Simulation summary

PBE predicts that a free-standing 2D crystal of Sc3BiSb4Se4Te8 has a calculated band gap of 0.85 eV. PBEsol predicts that a Sc2In(10-10) slab (space group P63/mmc) (d_slab = 12.9 Å) has a calculated band gap of 0.00 eV.